{"formula": "WMoSn", "sg": "I4/mmm, No. 139", "xc": "DFT-HSE06", "density of electronic states g(E) within roughly 0.2 eV on either side of the Fermi level [states/eV per atom]": 0.224}
{"formula": "Hf₃SnH", "sg": "Pm3̄m, No. 221", "xc": "DFT-r2SCAN", "density of electronic states g(E) within roughly 0.2 eV on either side of the Fermi level [states/eV per atom]": 0.787, "orientationally averaged unscreened plasma frequency [eV]": 3.417, "directionally averaged resistivity–mean free path product [10⁻¹⁶ Ω m²]": 13.77}